Calculated properties

non-crystalline InGaZnO4 formed by cooling at 3 kelvin per picosecond, O atom (bonded to 2 In and 2 Zn; 3.32 Å from the defect) at an O vacancy (charge 0; the missing O was bonded to 2 In, 1 Ga and 1 Zn; nearest metals Zn at 1.5 Å, In at 1.9 Å, Ga at 2.1 Å, In at 3.0 Å and Ga at 3.6 Å); LAK on r²SCAN geometries (remark: such values missed their lab check; a learned potential made the glass; includes a lasting rearrangement of the glass); ¹⁷O QCC (C_Q) 2.78 MHz